Computed values

Within r2SCAN, a tungsten atom occupying a molybdenum lattice site (WMo) in MoPt$_2$Cu in P4/mmm, #123 (sublattice concentration 1/8) is found to have a density of states N(E) averaged over approximately E$_F$ ± 0.4 eV of 0.566 states/eV per atom.
SrZr2Pt2 in I4/mmm was studied in r2SCAN+rVV10, where its density of states N(E) averaged over approximately E$_F$ ± 0.4 eV equals 0.526 states/eV per atom.
A neutral Al vacancy (11-fold site) in NbCoAl5 in P4/mmm (28-atom cell) was studied in PBEsol, where its density of states N(E) averaged over approximately E$_F$ ± 0.4 eV equals 0.453 states/eV per atom.
A neutral Ag interstitial in Mg4Pt2Ag in R-3m (28-atom cell) was studied in TM, where its density of states N(E) averaged over approximately E$_F$ ± 0.4 eV equals 0.342 states/eV per atom.
Within HSE06, WV$_2$O$_5$N in Cm, #8 (middle pair) is found to have a density of states N(E) averaged over approximately E$_F$ ± 0.4 eV of 0.001 states/eV per atom, a net μ$_{spin}$ per cell of 6 μ_B and a max. atomic spin moment m$_s$ of 1.634 μ_B.
Within PBEsol, Sc$_2$SbTe in R$\bar{3}$m, #166 is found to have a density of states N(E) averaged over approximately E$_F$ ± 0.4 eV of 0.514 states/eV per atom.
The neutral hafnium vacancy (VHf) (16-fold site) in Hf$_2$RuSi$_2$ in C2/m, #12 (supercell size: 30 atoms) was studied in r2SCAN, where its density of states N(E) averaged over approximately E$_F$ ± 0.4 eV equals 0.479 states/eV per atom.
LaCdGa$_2$Al$_4$ in P4/mmm, #123 was studied in BEEF-vdW, where its density of states N(E) averaged over approximately E$_F$ ± 0.4 eV equals 0.396 states/eV per atom.
Y$_3$Ru$_2$Al$_9$ in Immm, #71 was studied in BEEF-vdW, where its density of states N(E) averaged over approximately E$_F$ ± 0.4 eV equals 0.421 states/eV per atom.
A nitrogen atom occupying a carbon lattice site (N$_{C}$) in V$_3$AlC$_2$ in P6$_3$/mmc, #194 (sublattice concentration 1/16) was studied in LDA, where its density of states N(E) averaged over approximately E$_F$ ± 0.4 eV equals 0.532 states/eV per atom.
L12 TaCo3 in Pm-3m was studied in HSE12s, where its density of states N(E) averaged over approximately E$_F$ ± 0.4 eV equals 0.393 states/eV per atom.
The neutral indium vacancy (VIn) (next to 3 Ga, 2 In and 7 Mg) in Mg$_4$In$_3$Ga$_2$ in C2/m, #12 (supercell size: 36 atoms) was studied in r2SCAN, where its density of states N(E) averaged over approximately E$_F$ ± 0.4 eV equals 0.369 states/eV per atom.